B2 CaPd by LDA (VWN) (remark: doubtful) → mean Fermi velocity 6.313 10⁵ m/s
CaSn2, (10-10)-oriented film, ~12 Å thick, outermost Sn replaced by Ga by DFT (PBEsol) → mean distance to the nearest neighbour 2.873 Å, height between the outermost atoms 10.98 Å, distance from a replaced site to the nearest atom of the rest of the film 2.662 Å
Sc4ZrZn in #123, Ag-for-Zn substitution (Ag_Zn), substitution level 1/4 by DFT-LDA → density of states within about 0.4 eV of the Fermi level 1.430 states/eV per atom
double perovskite Ba2CdReO6, Lu-for-Ba substitution (Lu_Ba), substitution level 1/8 by DFT (PBEsol) → density of states within about 0.4 eV of the Fermi level 0.408 states/eV per atom, spin polarisation near the Fermi level 55.83 %, net spin moment of the cell 4.963 μB, largest spin moment on one atom 0.597 μB
Ti6AsPO in Cm by MACE-MPA-0 (machine-learned potential) → shear modulus (Hill average) 74.32 GPa, Young's modulus (Hill average) 192.8 GPa, highest zone-centre vibration of the computed cell 381.1 cm⁻¹, energy of mixing from Ti6As2O and Ti6P2O in the C2/m structure 2.566 meV/atom, Poisson's ratio (Hill average) 0.297, longitudinal speed of sound in a polycrystal 6.930 km/s
Cs2NbCl4I2 in #139, (100) slab, 15.4 Å thin film by DFT (r2SCAN) → mean distance to the nearest neighbour 2.793 Å, distance between the film's outermost nuclei 15.09 Å, shortest distance between two atoms 2.386 Å
silver tetraiodomercurate (Ag2HgI4) in #121, (101) slab, 17.0 Å thin film by r2SCAN+SOC (remark: doubtful: it includes the strain energy of another functional's geometry) → surface energy 0.10 J/m²
VCr2Mn in #216, (110) slab, 8.0 Å thin film by rMS-RPBEl (remark: doubtful: the run may have ended in a false, metastable or unconverged electronic or spin state) → density of states within about 0.2 eV of the Fermi level 0.797 states/eV per atom, spin polarisation near the Fermi level 8.73 %, largest spin moment on one atom 3.693 μB
CaC6 in #194 by r2SCAN+D4 → density of states within about 0.4 eV of the Fermi level 0.196 states/eV per atom
CoAlCl6, neutral Co vacancy (V_Co) in a sheet, 32 atoms per supercell by DFT (r2SCAN) → calculated widest gap near the Fermi level 1.419 eV, calculated gap between filled and empty levels 0.000 eV
Cd2ZnSe3 in #157, (10-10) slab, 18.8 Å thin film by HISS → electron affinity 4.12 eV
HfTiGe in #129, Zr-for-Hf substitution (Zr_Hf), substitution level 1/8 by TM (remark: doubtful: it includes the strain energy of another functional's geometry) → substitution energy -0.21 eV